DFT results

r2SCAN run on Si5P, sheet (remark: doubtful) finished: E_vac − EF = 4.29 eV
PBEsol run on orthorhombic intermetallic CoGaAl₂ (Cmcm) finished: lowest q = 0 optical phonon frequency ν_opt (minus sign if imaginary) = 94.61 cm⁻¹
rigid-ion Morse (force field) run on tetragonal strontium aluminum oxide Sr₃Al₂O₆ (I4/mmm), -2.4% (100) biaxial strain finished: volume = 12.8 Å³/atom
rVV10 run on EuRuAs (P4/nmm) finished: B0 = 73 GPa
r2SCAN run on tetragonal lanthanum cobalt platinum germanide La₂CoPt₃Ge₄ (P4̄m2), alternating spin-up and spin-down (110) planes finished: density of states within about 0.4 eV of the Fermi energy = 0.457 states/eV per atom, max. atomic spin moment ms = 1.521 Bohr magnetons
SevenNet-l3i5 (machine-learned potential) run on rhombohedral magnesium rhodium copper oxide Mg₂RhCuO₆ (R3), +2% uniaxial deformation along [112̄0] finished: volume = 10.4 Å³/atom
MACE-MPA-0 (machine-learned potential) run on trigonal intermetallic Co₇MnNi₂ (P3m1) finished: lowest q = 0 optical phonon frequency ν_opt (minus sign if imaginary) = 46.55 cm⁻¹
PBEsol+D3(BJ) run on CaCdOS (P63mc) finished: B0 = 79 GPa
SevenNet-0 (machine-learned potential) run on tetragonal intermetallic Ta₄Au (I4/m) (remark: doubtful: it relaxed to a cell whose proportions differ from the given one's by over 8%) finished: volume = 18.5 Å³/atom
WC run on hexagonal intermetallic Y₃AuZn₂Al₃ (P6̄2m) (remark: doubtful: it includes the strain energy of another functional's geometry) finished: formation energy from the elements = -0.63 eV/atom
r2SCAN run on La4SnPbO10 (P2/m), +3% uniaxial strain along [010] finished: volume = 14.0 Å³/atom
AK13 run on cubic yttrium gallium fluoride YGaF₆ (Fm3̄m) (remark: doubtful) finished: orientationally averaged effective hole mass (harmonic average) = 5.032 mₑ